{"compound": "p(2×2) buckled-dimer reconstruction of clean Si(100)", "system": "band of the umbrella of CH3 bonded to N (mixed with the antisymmetric deformation of CH3 bonded to Si; 2 modes per cell) at the reacting site after the step SiMe3(NMe2) → SiMe3* + NMe2*, 1.2 nm² supercell", "method": "rev-vdW-DF2", "remark": "not checked against measurements; the product may have lower forms", "I_IR per cell (E ⊥ surface) [km/mol]": 2.8}